Simulation summary

Measurements on MgAl2O4 (Fd-3m) find a formation enthalpy of -2310.4 kJ/mol, or -3.4208 eV/atom (spinel, 298 K). r²SCAN0 predicts that MgAl2O4 spinel (Fd-3m, No. 227) has a formation energy of -3.32 eV per atom.
r²SCAN+U with the gap of HSE06, with independent particles predicts that paramelaconite (Cu4O3) has a film's extinction coefficient k at 365 nm of 0.79 and a film's refractive index n at 365 nm of 2.70.
r²SCAN gives F1 Mn1 Sb1 Sr1 (P4/nmm, No. 129) a largest atomic moment of 4.12 μB, a magnetisation of 0.00 T and a lead of parallel spins over the best other order of -347 meV per magnetic atom.
HSE06 gives benitoite-type BaSi4O9 a computed least direct gap of 6.40 eV, a density of 3.80 g/cm³ and an energy above competing phases of 25 meV/atom.
r²SCAN, with independent particles gives Pd6 S1 (P2_1/c, No. 14) (gap: HSE06, wavelength: 193, period: 100, width: 30, height: 150) a film's refractive index n at 193 nm of 1.28 and a film's extinction coefficient k at 193 nm of 1.25.
r²SCAN predicts that Lu2 O2 Se1 (P-3m1, No. 164) has a shear modulus of 73 GPa and a Young's modulus of 185 GPa.
Boltzmann equation in r²SCAN predicts that Ba3 Hf2 O7 (I4/mmm, No. 139) has a share of the lattice thermal conductivity that is tunnelling between modes at 300 K by the Boltzmann equation in r2SCAN of 9.10 %, a ratio of the best direction's lattice thermal conductivity to the worst's at 300 K by the Boltzmann equation in r2SCAN of 1.89, a lattice thermal conductivity in its worst direction at 300 K by the Boltzmann equation in r2SCAN of 2.67 W/(m K), a mean width of the phonons, as a share of their frequency, at 300 K by the Boltzmann equation in r2SCAN of 2.76 %, a mean lattice thermal conductivity at 300 K by the Boltzmann equation in r2SCAN of 4.26 W/(m K) and a mean lattice thermal conductivity in r2SCAN at 300 K in grains of 20 nm of 2.37 W/(m K).
LDA gives the In1 Ni1 Sb1 (110) surface (F-43m, No. 216) (NSP calculation) a work function of 4.63 eV.
full matrix elements in PBEsol, on HSE06's bands gives ordered Sb2Te1.5Se1.5 (P2_1/m, No. 11) a hole mobility from full matrix elements of 69 cm²/(V s).
G₀W₀@r²SCAN, with spin-orbit coupling where it matters, at 300 K predicts that BeZnSi2P4 (I-4) has a density-of-states mass of the electrons by G0W0 of 0.91 mₑ.
a photodiode's simulation (drift-diffusion, with HSE06's gap and AMSET on r²SCAN's bands) gives BaIn2I6 (R3) (wavelength: 400, thickness: 2000, diameter: 80, bias: 5, gap: HSE06, bands: semilocal) a photodiode bandwidth of 0.15 GHz, a quantum efficiency at 400 nm of 100 %, a bandwidth-efficiency product of 0.15 GHz and a saturation current density of 6.5 A/cm².
r²SCAN0 predicts that Al1 Cs3 O3 (P2_1/c, No. 14) has an electronic permittivity of 2.87, a lowest optical vibration at Γ of 24 cm⁻¹ and a highest vibration at Γ, with the longitudinal shift of 807 cm⁻¹.